Calculated properties

According to PBE0-D3(BJ)//ωB97X-D3(BJ), TeO$_{2}$(OH)(g) dissociating to TeO$_{2}$(g) and OH(g) (remark: not checked against measurements) has a BDE at 0 K of 1.67 eV.
According to PBEsol ΔSCF on HSE06 geometries, a Hf atom (bonded to 6 O at 1.95 to 2.36 Å and 1 F at 2.09 Å; bonded to the added F; 1.4 Å into the amorphous HfO2 from the interface) at an O vacancy with added F (charge -1; 1.6 Å into the amorphous HfO2 from the interface) in a stack of bilayer of a-HfO$_{2}$ on top of a-SiO$_{2}$ (remark: atoms' shifts narrowly missed their lab check; one small model of the interface; includes a wider rearrangement of the stack; atoms move off their sites; the frozen core made Hf's shifts 21% too large in test molecules) has a Hf 4f CLS vs. the same atom with the defect absent of 0.04 eV, a Hf 4f core-level shift in the initial-state approximation, with respect to the same atom in the absence of the defect of 0.07 eV and a final-state term of ΔE$_{B}$(Hf 4f) relative to the same atom in the defect-free model of -0.03 eV.
At the r²SCAN-D4/SMD//B3LYP-D4 level, the aqueous cleavage of the Hf-O bond of Hf(OH)3-OZr(OH)3 (a cluster model of doped or mixed HfO2) by F⁻ (3 further explicit waters, etchant at 1 mol/L, a path on which the metal first binds the new group) (remark: this method missed its lab check; the change with temperature is unreliable; the metal has fewer neighbors than in many solids, so may react far more easily than its film; the metal may hold too few waters; ωB97M-V's barriers on metals are below measured ones; forms with a further bridge, which can be much lower, were left out) shows a log10 k (Eyring, per bond, k in s⁻¹, 80 °C, 1 M etchant) of 4.3.
According to HSE06-D3(BJ)//r²SCAN+rVV10, the reaction SnCl2(g) + H* → SnHCl2* (insertion in a surface bond) at a surface Si atom on (2×1) phase of H-capped Si(001) (2.36 nm² supercell) (remark: not checked against measurements) has an energy change on reactant adsorption (adsorbed minus separated) of -0.79 eV and an energy of reaction from isolated reactants to product of -0.69 eV.